Simulation summary

With PBEsol, we obtain for a (010) slab of ordered Sc0.25In0.5Al0.25N (≈8-Å-thick layer, indices in the ordered crystal's lattice basis) a CBM depth below vacuum of 3.7 eV.

With PBE+D4, we obtain for MgCd4SSe4 (Imm2) an electron effective mass of 0.10 m_e.

Calculations on the (100) surface plane of ordered AgIn0.5Ga0.5Se2 (I-4) (12.0 Å thin film) with HSE06@PBE yield an ionization energy of 6.3 eV.

With PBE, we obtain for the (100) surface plane of K2CdSiSe4 (I-4) (7.5 Å thin film) a calculated minimum direct band gap of 1.604 eV.